Simulation summary

HSE06 predicts that O vacancy with added H near the amorphous HfO₂/amorphous SiO₂ interface (within non-crystalline SiO₂, 0.8 Å from interface no. 1) (remark: one site in one model; a nearby site is lower; a lower state of another sort isn't counted; the passivant doesn't stay bonded at the defect; not checked against measurements) has an E_b (positive if bound) vs. interstitial H 4.0 Å into amorphous SiO₂, E_F at the valence band maximum of amorphous HfO₂ of 0.44 eV.